First-principles data

Task: estimate the r2SCAN result for Cu2GaS3 (Cc).
Answer: net magnetization 0.00 μB per atom

Q: What does r2SCAN give for Ti6PdIn (Pm-3)?
A: The net magnetization is 0.00 μB per atom.

Q: What does r2SCAN give for Pd3S8 (R-3)?
A: The net magnetization is 0.00 μB per atom.

Q: What does r2SCAN give for CsHSeO4 (P2_1/c)?
A: The net magnetization is 0.00 μB per atom.

Task: estimate the r2SCAN result for Nb4AlC2 (Cmcm).
Answer: net magnetization 0.00 μB per atom

Task: estimate the r2SCAN result for Mn2CoB2 (Cmmm).
Answer: net magnetization 1.39 μB per atom

Q: What does r2SCAN give for OsGa3 (P4_2/mnm)?
A: The net magnetization is 0.00 μB per atom.

Q: What does r2SCAN give for Hf2MnSi2 (C2/m)?
A: The net magnetization is 0.00 μB per atom.

Q: What does r2SCAN+rVV10 give for Ac2Ge2Te (R-3m)?
A: The net magnetization is 0.00 μB per atom.

Q: What does r2SCAN give for NaInO2 (R-3m)?
A: The net magnetization is 0.00 μB per atom.

Task: estimate the HSE06 result for LiLa2FeO6 (R-3).
Answer: net magnetization 0.00 μB per atom

Task: estimate the r2SCAN+U+rVV10 result for Ba2Cu2O5 (Pna21).
Answer: net magnetization 0.00 μB per atom

Task: estimate the r2SCAN result for CeRh2B2C (I4/mmm).
Answer: net magnetization 0.00 μB per atom

Task: estimate the r2SCAN+rVV10 result for Rb3Au3Sb2 (R-3m).
Answer: net magnetization 0.00 μB per atom

Task: estimate the r2SCAN+U result for MnP4O12 (Pbcn) (remark: the magnetic order is undecided).
Answer: net magnetization 0.18 μB per atom

Q: What does r2SCAN+U give for Mn7F16 (R-3)?
A: The net magnetization is 0.00 μB per atom.

Q: What does HSE06 give for CaMnSi2O6 (C2/c)?
A: The net magnetization is 0.00 μB per atom.

Q: What does r2SCAN give for TiBe (Pm-3m)?
A: The net magnetization is 0.00 μB per atom.

Task: estimate the r2SCAN result for Zr2N2S (P-3m1).
Answer: net magnetization 0.00 μB per atom

Q: What does r2SCAN give for Mg3VO6 (R-3)?
A: The net magnetization is 0.10 μB per atom.

Task: estimate the r2SCAN+rVV10 result for Ba4Ti3O10 (I4/mmm).
Answer: net magnetization 0.00 μB per atom

Q: What does r2SCAN+U give for MgV6O5F19 (P1)?
A: The net magnetization is 0.00 μB per atom.

Task: estimate the r2SCAN result for Li2CdO2 (P-3m1).
Answer: net magnetization 0.00 μB per atom

Q: What does r2SCAN+rVV10 give for Cu2Al2Te3S (C2)?
A: The net magnetization is 0.00 μB per atom.

Task: estimate the HSE06 result for Zn4Se3S (R3m).
Answer: net magnetization 0.00 μB per atom

Task: estimate the r2SCAN result for HfZr2Rh3 (Immm).
Answer: net magnetization 0.00 μB per atom

Q: What does r2SCAN give for Ni3Cu (I4/mmm)?
A: The net magnetization is 0.48 μB per atom.

Task: estimate the r2SCAN result for TiGaAl (I4_1/amd).
Answer: net magnetization 0.00 μB per atom

Task: estimate the HSE06 result for Sr2P2S6 (P2_1/c).
Answer: net magnetization 0.00 μB per atom

Q: What does r2SCAN give for CeZnSn (P6_3/mmc) (remark: the magnetic order is undecided)?
A: The net magnetization is 0.00 μB per atom.

Task: estimate the r2SCAN result for Mn2Pd4InSb (R-3m).
Answer: net magnetization 1.11 μB per atom

Q: What does r2SCAN give for Zr3WN6 (Ia-3)?
A: The net magnetization is 0.00 μB per atom.